| Crystal | Space group | Theory | Result |
|---|---|---|---|
| lanthanum magnesium titanate (La2MgTiO6) | C2/m | r2SCAN + spin-orbit coupling | valence-band spin splitting Δv 0.00 meV; valence-band spin-splitting coefficient α 0.00 eV Å; spin-splitting energy ΔE (CB) 0.00 meV; spin-splitting parameter α of the conduction band 0.00 eV Å |
| C8H17NSSi | P-1 | r2SCAN + spin-orbit coupling | valence-band spin splitting Δv 0.00 meV; valence-band spin-splitting coefficient α 0.00 eV Å; spin-splitting energy ΔE (CB) 0.00 meV; spin-splitting parameter α of the conduction band 0.00 eV Å |
| C22H24La2O16 | P-1 | r2SCAN + spin-orbit coupling | valence-band spin splitting Δv 0.00 meV; valence-band spin-splitting coefficient α 0.00 eV Å; spin-splitting energy ΔE (CB) 0.00 meV; spin-splitting parameter α of the conduction band 0.00 eV Å |
| CdCaSrBr6 | P-31c | r2SCAN + spin-orbit coupling | valence-band spin splitting Δv 0.00 meV; valence-band spin-splitting coefficient α 0.00 eV Å; spin-splitting energy ΔE (CB) 0.00 meV; spin-splitting parameter α of the conduction band 0.00 eV Å |
| In2ScYO6 | R3 | r2SCAN + spin-orbit coupling | valence-band spin splitting Δv 17 meV; spin-splitting energy ΔE (CB) 0.00 meV |
| C12H8CdN4O2 | P2_1/c | r2SCAN + spin-orbit coupling | valence-band spin splitting Δv 0.00 meV; valence-band spin-splitting coefficient α 0.00 eV Å; spin-splitting energy ΔE (CB) 0.00 meV; spin-splitting parameter α of the conduction band 0.00 eV Å |
| Ba2Ta6O21Te2 | C2/m | r2SCAN + spin-orbit coupling | valence-band spin splitting Δv 0.00 meV; valence-band spin-splitting coefficient α 0.00 eV Å; spin-splitting energy ΔE (CB) 0.00 meV; spin-splitting parameter α of the conduction band 0.00 eV Å |
| SnNa5P3 | P2_1/c | r2SCAN + spin-orbit coupling | valence-band spin splitting Δv 0.00 meV; valence-band spin-splitting coefficient α 0.00 eV Å; spin-splitting energy ΔE (CB) 0.00 meV; spin-splitting parameter α of the conduction band 0.00 eV Å |
| TlSO2Cl | P2_1 | r2SCAN + spin-orbit coupling | valence-band spin splitting Δv 35 meV; spin-splitting energy ΔE (CB) 83 meV |
| C7H5NO5Sr | P-1 | r2SCAN + spin-orbit coupling | valence-band spin splitting Δv 0.00 meV; valence-band spin-splitting coefficient α 0.00 eV Å; spin-splitting energy ΔE (CB) 0.00 meV; spin-splitting parameter α of the conduction band 0.00 eV Å |
| Ba3Sb2Se7 | C2/c | r2SCAN + spin-orbit coupling | valence-band spin splitting Δv 0.00 meV; valence-band spin-splitting coefficient α 0.00 eV Å; spin-splitting energy ΔE (CB) 0.00 meV; spin-splitting parameter α of the conduction band 0.00 eV Å |
| ZrKS2F | P2_1/m | r2SCAN + spin-orbit coupling | valence-band spin splitting Δv 0.00 meV; valence-band spin-splitting coefficient α 0.00 eV Å; spin-splitting energy ΔE (CB) 0.00 meV; spin-splitting parameter α of the conduction band 0.00 eV Å |
| BeCs2Se2 | Cmmm | r2SCAN + spin-orbit coupling | valence-band spin splitting Δv 0.00 meV; valence-band spin-splitting coefficient α 0.00 eV Å; spin-splitting energy ΔE (CB) 0.00 meV; spin-splitting parameter α of the conduction band 0.00 eV Å |
| C14H14N4O3 | P-1 | r2SCAN + spin-orbit coupling | valence-band spin splitting Δv 0.00 meV; valence-band spin-splitting coefficient α 0.00 eV Å; spin-splitting energy ΔE (CB) 0.00 meV; spin-splitting parameter α of the conduction band 0.00 eV Å |
| Sb6O13 | P2_1/m | r2SCAN + spin-orbit coupling | valence-band spin splitting Δv 0.00 meV; valence-band spin-splitting coefficient α 0.00 eV Å; spin-splitting energy ΔE (CB) 0.00 meV; spin-splitting parameter α of the conduction band 0.00 eV Å |
| C7H14Br2O3 | Pmn2_1 | r2SCAN + spin-orbit coupling | valence-band spin splitting Δv 0.00 meV; spin-splitting energy ΔE (CB) 3 meV |
| AlLiS3O6Cl4 | Pnma | r2SCAN + spin-orbit coupling | valence-band spin splitting Δv 0.00 meV; valence-band spin-splitting coefficient α 0.00 eV Å; spin-splitting energy ΔE (CB) 0.00 meV; spin-splitting parameter α of the conduction band 0.00 eV Å |
| CsNaS2H2 | I4/m | r2SCAN + spin-orbit coupling | valence-band spin splitting Δv 0.00 meV; valence-band spin-splitting coefficient α 0.00 eV Å; spin-splitting energy ΔE (CB) 0.00 meV; spin-splitting parameter α of the conduction band 0.00 eV Å |
| MoNb4Ba7O20 | P3m1 | r2SCAN + spin-orbit coupling | valence-band spin splitting Δv 0.00 meV; spin-splitting energy ΔE (CB) 2 meV; spin-splitting parameter α of the conduction band 0.06 eV Å |
| sodium niobium oxide (NaNbO3) | Pmc2_1 | r2SCAN + spin-orbit coupling | valence-band spin splitting Δv 5 meV; valence-band spin-splitting coefficient α 0.06 eV Å; spin-splitting energy ΔE (CB) 0.00 meV |
| Na2Lu3Te4O12I3 | P2/c | r2SCAN + spin-orbit coupling | valence-band spin splitting Δv 0.00 meV; valence-band spin-splitting coefficient α 0.00 eV Å; spin-splitting energy ΔE (CB) 0.00 meV; spin-splitting parameter α of the conduction band 0.00 eV Å |
| C3H7N11O2 | Cc | r2SCAN + spin-orbit coupling | valence-band spin splitting Δv 0.00 meV; spin-splitting energy ΔE (CB) 0.00 meV |
| C12H12N6O8 | P2_1/c | r2SCAN + spin-orbit coupling | valence-band spin splitting Δv 0.00 meV; valence-band spin-splitting coefficient α 0.00 eV Å; spin-splitting energy ΔE (CB) 0.00 meV; spin-splitting parameter α of the conduction band 0.00 eV Å |
| C12H17NO5S | P-1 | r2SCAN + spin-orbit coupling | valence-band spin splitting Δv 0.00 meV; valence-band spin-splitting coefficient α 0.00 eV Å; spin-splitting energy ΔE (CB) 0.00 meV; spin-splitting parameter α of the conduction band 0.00 eV Å |